Calculations on one NO molecule in vitreous SiO2 (at one cell's lowest site, centred 2.97 Å from the nearest atom of the undisturbed glass, closest contact N to O 2.87 Å) with rev-vdW-DF2 on r2SCAN+rVV10 geometries (remark: not checked against measurements; a learned potential made the glass; the search can miss sites where the gas takes an electron or reacts) yield a solution energy (from the free gas, negative if bound) of -0.26 eV.
Calculations on interstitial Ta in amorphous Ru37Ta37N26 (relaxed from the largest voids, mean over sites) with RPBE on r2SCAN geometries (remark: not checked against measurements; a learned potential made the glass) yield a solution energy (against bulk Ta) of 0.29 eV.
With rev-vdW-DF2 on r2SCAN+rVV10 geometries, we obtain for one Xe atom in organosilicate glass (SiCOH) with two methyl groups to three Si (modelled as Si27C18O45H54) (at one cell's lowest site, centred 3.21 Å from the nearest atom of the undisturbed glass, closest contact Xe to H 3.30 Å) (remark: not checked against measurements; the glass is a bond-switching model) a solution energy (from the free gas, negative if bound) of -0.28 eV.
Calculations on Ru on C's site in ZrC [Fm-3m] (rich limits set by the pure elements or spontaneous vacancies, ignoring other compounds) with PBEsol on r2SCAN geometries (remark: not checked against measurements) yield a solution energy (Zr-rich, Ru from bulk Ru) of 5.36 eV and a solution energy (C-rich, Ru from bulk Ru) of 6.33 eV.
Calculations on one HF molecule in a-SiCN:H (21 at.% H, Si46N32C26H28) (at one cell's lowest site, centred 2.47 Å from the nearest atom of the undisturbed glass, closest contact H to N 1.53 Å) with r2SCAN on r2SCAN+rVV10 geometries (remark: not checked against measurements; the glass is a bond-switching model; for the intact gas, which may also react with the glass) yield a solution energy (from the free gas, negative if bound) of -0.46 eV.
Calculations on one H2O molecule in vitreous Al2O3 (at one cell's lowest site, centred 2.1 Å from the nearest atom of the undisturbed glass, closest contact H to O 1.37 Å) with PBE0-D3(BJ) on r2SCAN+rVV10 geometries (remark: not checked against measurements; a learned potential made the glass; for the intact gas, which may also react with the glass) yield a solution energy (from the free gas, negative if bound) of -0.67 eV.
Calculations on substitutional tungsten on the nickel site (WNi) in orthorhombic NiSi [#62] with RPBE on r2SCAN geometries (remark: not checked against measurements) yield a solution energy (against bulk W and bulk Ni) of 1.81 eV.
With PBE0-D3(BJ) on r2SCAN+rVV10 geometries, we obtain for one NO molecule in organosilicate glass (SiCOH) with CH3/Si = 1/3 (Si30C10O55H30 model) (at one cell's lowest site, centred 2.65 Å from the nearest atom of the undisturbed glass, closest contact O to H 2.68 Å) (remark: not checked against measurements; the glass is a bond-switching model; the search can miss sites where the gas takes an electron or reacts) a solution energy (from the free gas, negative if bound) of -0.24 eV.
Calculations on interstitial W in ZrB2 [P6/mmm] with RPBE on r2SCAN geometries (remark: not checked against measurements; may not be converged with the cell's size; it pushes an atom of B off its site) yield a solution energy (against bulk W) of 12.19 eV.
Calculations on substitutional nickel on the titanium site (NiTi) in tetragonal Ti2N [#136] (rich limits set by the pure elements or spontaneous vacancies, ignoring other compounds) with PBEsol on r2SCAN geometries (remark: not checked against measurements) yield a solution energy (Ti-rich, Ni from bulk Ni) of 2.56 eV and a solution energy (N-rich, Ni from bulk Ni) of 0.35 eV.
With r2SCAN, we obtain for substitutional nickel on the aluminum site (NiAl) in cubic RuAl [#221] (rich limits set by the pure elements or spontaneous vacancies, ignoring other compounds) (remark: not checked against measurements) a solution energy (Ru-rich, Ni from bulk Ni) of 0.53 eV and a solution energy (Al-rich, Ni from bulk Ni) of 1.95 eV.
With r2SCAN on r2SCAN+rVV10 geometries, we obtain for one H2 molecule in a-SiN:H with 20 at.% H (Si44N62H26 model) (at one cell's lowest site, centred 2.17 Å from the nearest atom of the undisturbed glass, closest contact H to H 2.12 Å) (remark: not checked against measurements; the glass is a bond-switching model) a solution energy (from the free gas, negative if bound) of 0.04 eV.
Calculations on one triplet O2 molecule in vitreous HfSiO4 (at one cell's lowest site, centred 2.65 Å from the nearest atom of the undisturbed glass, closest contact O to O 2.74 Å) with r2SCAN on r2SCAN+rVV10 geometries (remark: not checked against measurements; a learned potential made the glass; the search can miss sites where the gas takes an electron or reacts) yield a solution energy (from the free gas, negative if bound) of 0.11 eV.
With r2SCAN, we obtain for substitutional platinum on the titanium site (PtTi) in tetragonal TiAl3 [#139] (remark: not checked against measurements) a solution energy (against bulk Pt and bulk Ti) of 0.20 eV.
With PBEsol on r2SCAN geometries, we obtain for interstitial Sb in amorphous Si2N2O (charge +3, Fermi level at mid-gap, mean over cells' lowest sites) (remark: not checked against measurements; a learned potential made the glass; the guest binds to a flaw of the glass in some cells; this method may prefer other sites) a solution energy (against bulk Sb) of 5.48 eV and a solution energy (against a free Sb atom) of 2.38 eV.
With PBEsol on r2SCAN geometries, we obtain for an extra Ir atom in amorphous Ta36Si14N50 (relaxed from the largest voids, mean over sites) (remark: not checked against measurements; a learned potential made the glass; the glass settled further at some sites) a solution energy (against bulk Ir) of 0.20 eV.
Calculations on substitutional platinum on the silicon site (PtSi) in hexagonal TaSi2 [#180] with PBEsol on r2SCAN geometries (remark: not checked against measurements) yield a solution energy (against bulk Pt and bulk Si) of 0.58 eV.
Calculations on interstitial Rh in amorphous Ni50Zr50 (relaxed from the largest voids, mean over sites) with PBEsol on r2SCAN geometries (remark: not checked against measurements; a learned potential made the glass) yield a solution energy (against bulk Rh) of -0.99 eV and a solution energy at the easiest hop's saddle (against bulk Rh) of -0.10 eV.
With PBEsol on r2SCAN geometries, we obtain for an extra W atom in amorphous Ru72B28 (relaxed from the largest voids, mean over sites) (remark: not checked against measurements; a learned potential made the glass) a solution energy (against bulk W) of 0.76 eV and a solution energy at the easiest hop's saddle (against bulk W) of 2.73 eV.
Calculations on interstitial P in TiAl [P4/mmm] (most stable site, P next to 4 Ti and 2 Al, P taken from PH3 with release of H2) with r2SCAN (remark: not checked against measurements; run without spin, though r2SCAN would give the crystal moments) yield a solution energy (without zero-point energy) of 0.95 eV and a solution energy (with zero-point energy) of 0.79 eV.
With optB86b-vdW on r2SCAN geometries, we obtain for substitutional cobalt on the tantalum site (CoTa) in hexagonal TaN [#187] (rich limits set by the pure elements or spontaneous vacancies, ignoring other compounds) (remark: not checked against measurements) a solution energy (Ta-rich, Co from bulk Co) of 3.44 eV and a solution energy (N-rich, Co from bulk Co) of 0.77 eV.
Calculations on interstitial Cu in amorphous La2Hf2O7 (charge +2, Fermi level at mid-gap, mean over cells' lowest sites) with r2SCAN+rVV10 on r2SCAN geometries (remark: not checked against measurements; a learned potential made the glass) yield a solution energy (against bulk Cu) of 1.64 eV and a solution energy (against a free Cu atom) of -2.49 eV.
With RPBE on rescaled r2SCAN geometries, we obtain for P bound to the Ir vacancy in cubic IrAl [#221] (P next to 8 Al and 6 Ir, including the vacancy's formation, P taken from PH3 with release of H2, removed Ir referred to the pure element) (remark: not checked against measurements; the real crystal is probably full of vacancies, unlike this ideal one) a solution energy (without zero-point energy) of 3.27 eV and a solution energy (with zero-point energy from r2SCAN) of 3.08 eV.
With RPBE on rescaled r2SCAN geometries, we obtain for bromine at an interstitial site (Br_i) in cubic NiAl [#221] (most stable site, Br next to 4 Ni and 4 Al, Br taken from HBr with release of H2) (remark: not checked against measurements; the small cell strains the interstitial, raising its energy) a solution energy (without zero-point energy) of 7.74 eV and a solution energy (with zero-point energy from r2SCAN) of 7.76 eV.